First-principles data

We ran DFT-PBE on the (001) surface of Lu2NiSi (Amm2) (no spin) and found that its surface energy is 1.0 J/m².
We ran DFT-PBE on hexagonal Li2Pt (P6/mmm, #191) and found that its density is 8.49 g/cm³, its E_compound − E_competing phases is -59 meV atom⁻¹, its atomization energy per atom is 3.46 eV atom⁻¹ and its DOS at E_F is 0.24 per eV per atom.